With ωB97M-V/SMD//B3LYP-D4, we obtain for Si–C bond scission in Si(OH)3-CH3, a molecular model of low-k organosilicate glass, via acidic hydrolysis with H3O⁺ in water (etchant at 1 mol/L, no additional explicit waters, direct adduct-free path) (remark: this method missed its lab check; the change with temperature is unreliable; a structure keeps a stray imaginary mode; with so few waters the barrier may be far off) a Gibbs free energy barrier at 80 °C (largest rise from the reactants or any preceding minimum) of 129.8 kJ/mol, a log10 k (Eyring, per bond, k in s⁻¹, 80 °C, 1 M etchant) of -6.3, a Gibbs free energy barrier at 160 °C (largest rise from the reactants or any preceding minimum) of 139.1 kJ/mol and a log10 k (Eyring, per bond, k in s⁻¹, 160 °C, 1 M etchant) of -3.8.
Calculations on the reaction of Si(OCH3)4 with CH3CH2OH to form Si(OCH2CH3)(OCH3)3 and CH3OH in the gas phase with ωB97M-V//ωB97X-D3(BJ) yield a ΔH_rxn at 298 K of -1.6 kJ/mol, a molar Gibbs energy change on reaction at 100 °C and a pressure of 1 bar of -1.6 kJ/mol, a molar Gibbs energy change on reaction at 200 °C and a pressure of 1 bar of -1.5 kJ/mol, a molar Gibbs energy change on reaction at 300 °C and a pressure of 1 bar of -1.4 kJ/mol and a molar Gibbs energy change on reaction at 400 °C and a pressure of 1 bar of -1.3 kJ/mol.
With r2SCAN on r2SCAN+rVV10 geometries, we obtain for a C atom (bonded to 2 H, O and C) of intact adsorbed EtOH on amine-functionalized monoclinic HfO2(001) bearing 3.8 bridging NH2 and 3.8 bridging OH groups per square nanometer (adsorbate coverage of 0.95 per nm²) (remark: the surface is metastable, as it has a lower form) a ground-state q_Bader(C) of 0.48 e, a C Bader charge (core-hole state, incl. hole charge) of -0.62 e and a change in adsorbate Bader electron population from the ground state to the core-hole state (overestimates electron transfer) of 0.12.
With HSE06 (relaxed in HSE06), we obtain for self-trapped holes (a peroxide at charge +2) in amorphous In-Ga-Zn oxide (In:Ga:Zn = 2:3:1) (remark: a learned potential made the glass; not checked against measurements, and a related check on crystals missed) a standard deviation of the (+2/0) charge transition level across sites at the top of the valence band of 0.25 eV and a site-to-site standard deviation of the +2/0 thermodynamic transition level measured from the valence band maximum (sites at the valence band edge) of 0.18 eV.
With r2SCAN with a full core hole, we obtain for the mean spectrum of 8 random O atoms in a-InZnO (In:Zn = 1:2) (defect-free, melt-quenched sample 3, broadened by 1 eV, energy scale aligned to the experimental peak of ZnO) (remark: such values missed their lab check; a learned potential made the glass) an O K-edge XANES onset energy at σ = 0.25 Mb of 531.80 eV, an absorption-weighted mean photon energy ⟨E⟩ at the O K edge from 528 to 548 eV of 538.59 eV, an O K-edge XAS peak position (1st of 2 peaks) of 534.2 eV and an energy of the 2nd of 2 maxima in the oxygen K-edge X-ray absorption spectrum of 537.4 eV.
Calculations on the reaction O-H* + (O)2WF4* → (O)3WF3* + HF (later ligand exchange; following O-H* + WF6 → O-WF5* + HF and then O-H* + O-WF5* → (O)2WF4* + HF; the grafted W is bonded to two O and one OH of the surface) on hydroxylated α-Al2O3(0001), with 15.3 bridging OH per nm² (1.37 nm² surface cell) with r2SCAN+rVV10 yield a highest occupied level of the slab relative to the vacuum level before the reaction of -6.76 eV, an energy of the slab's lowest unoccupied state relative to the vacuum level before reaction of -3.55 eV, a vacuum-aligned highest occupied eigenvalue of the slab in the final state without any gas-phase product of -6.83 eV and a slab ε_LUMO referenced to the vacuum level (after the step, any evolved gas removed) of -3.37 eV.
With harmonic transition-state theory on optB88-vdW//rev-vdW-DF2, we obtain for the reaction SiH4* → SiH3* + H* on Si-terminated tetragonal WSi2(112) precovered with 6.4 Br per nm² (1.24 nm² cell) (remark: the same calculation in rev-vdW-DF2 missed its lab check on clean surfaces' barriers; the layer has a lower arrangement that the search missed; the surface itself rearranges) a decadic logarithm of the reactive sticking coefficient at 300 °C in the absence of blocking by the layer of -8.3.
With harmonic transition-state theory on r2SCAN+rVV10//rev-vdW-DF2, we obtain for the reaction Ru(dmbd)(CO)3* → Ru(CO)3* + dmbd* on Ru(0001) precovered with 10.1 H per nm² (1.59 nm² cell, dmbd: 2,3-dimethylbutadiene) (remark: the same calculation in rev-vdW-DF2 missed its lab check on clean surfaces' barriers; a ligand is bound by another atom than usual; the search may have missed a lower arrangement of the layer; a lower path may have been missed; only an estimate, as no saddle converged; may be too fast, as any rise to the separated fragments isn't counted) a log10 of the forward rate constant in s⁻¹ at 200 °C of 3.5, a log10 of the forward rate constant in s⁻¹ at 300 °C of 5.5 and a log10 of the forward rate constant in s⁻¹ at 400 °C of 6.8.